Computed values

Crystal	Space group	Case	Method	Remark	Result
hexagonal NiRu<sub>9</sub>	P-6m2, No. 187	-1.2% isotropic strain within the (0001) plane	r2SCAN meta-GGA	-	unit-cell edge length a 2.667 angstrom; lattice constant c 21.23 angstrom; ρ<sub>calc</sub> 12.29 g cm⁻³; average nearest-neighbor distance ⟨d<sub>NN</sub>⟩ 2.613 angstrom; minimum first-shell distance around Ni 2.565 angstrom; maximum distance from Ni to its first-shell neighbors 2.667 angstrom
monoclinic GeClBr	C2/m, No. 12	external pressure of 2 GPa	r2SCAN+rVV10	-	m<sub>e</sub>* 0.43 m₀
orthorhombic Ti<sub>5</sub>Si	Cmmm, No. 65	external pressure of 5 GPa	r2SCAN meta-GGA	-	volume per atom 16 A^3/atom
ScMn3Au12	P4/mmm	-	r2SCAN meta-GGA	not the ground state	density of states within about 0.4 eV of the Fermi energy 0.447 states/eV per atom; electron spin polarization in an energy window around E<sub>F</sub> -25.76 %; maximum spin magnetic moment on a single atom 4.313 Bohr magnetons